DFT results

With HSE06, we obtain for an yttrium–copper defect pair (Y_Hf–Cuᵢ) in monoclinic hafnia (charge -1, spin 1/2, about C1 symmetry, nucleus: Cu with 3 O at 1.94 to 2.19 Å and 4 Hf at 2.57 to 2.75 Å, part of the defect and with the most spin) (remark: not checked against measurements; this charge is never the stable one) a quadrupole coupling eQVzz/h of ⁶³Cu of -47.4 MHz and a field-gradient asymmetry η of 0.41.

With PBEsol on HSE06 geometries, we obtain for a zirconium–copper defect pair (Zr_Si–Cuᵢ) in low quartz (silica) (charge 0, spin 1/2, about C1 symmetry, nucleus: Cu with 3 O at 2.13 to 2.44 Å and 1 Zr at 2.61 Å, part of the defect and with the most spin) (remark: not checked against measurements; this charge is never the stable one) a quadrupole coupling eQVzz/h of ⁶³Cu of 8.22 MHz.